crystal  symmetry  functional  remark  energy of mixing from LiO and NaO in the C2/m structure [meV/atom]
NaLiO2  Cm  DFT-PBEsol  doubtful: the cell and its end members may not have kept one structure  4.908